Simulation summary

We ran PBEsol on KAgNaIrH6 (space group F-43m, No. 216) and found that its electron effective mass is 0.51 electron masses.
When ordered Mg0.5Cd0.5Se0.5S0.5 (space group Pc, No. 7) is calculated with PBEsol, the hole mass (harmonic mean over directions) is 0.485 m_e, the shear modulus (Hill average) is 16.00 GPa, the Young's modulus (Hill average) is 43.19 GPa, the highest zone-centre vibration of the computed cell is 331.9 cm⁻¹, the energy of mixing from MgCdSe2 and MgCdS2 in the Pc structure is 23.51 meV/atom and the Poisson's ratio (Hill average) is 0.349.
We ran MACE-MPA-0 (machine-learned potential) on Sc2InAlN4 (space group R3m) and found that its bulk modulus is 196 GPa.
We ran LDA on 1T-platinum disulfide (+3% (10-10) biaxial strain, out-of-plane dimension fixed) and found that its energy relative to the unstrained cell is 15.21 meV/atom and its mean in-plane stress, positive in tension is 4.696 GPa.